Calculated properties

* amorphous oxide of In and Zn in the atomic ratio 2:1, O atom (neighbours Zn at 1.92 Å (which has 4 O), Zn at 2.02 Å (5 O), In at 2.15 Å (5 O), In at 2.23 Å (6 O)), defect-free, quenched sample 7, 1 eV broadening, energy scale calibrated to ZnO's measured peak: r²SCAN with half a core hole (remark: not checked against measurements; a learned potential made the glass) X-ray absorption cross-section σ at O K-edge peak 1 of 6 0.95 Mb, oxygen K-edge photoabsorption cross section at peak 2 of 6 0.84 Mb, O K-edge XANES peak cross-section (peak 3 of 6) 0.95 Mb, O K-edge XAS peak cross-section (peak 4 of 6) 0.99 Mb, O K-edge XAS peak cross-section (peak 5 of 6) 0.45 Mb, O K-edge XAS peak cross-section (peak 6 of 6) 0.45 Mb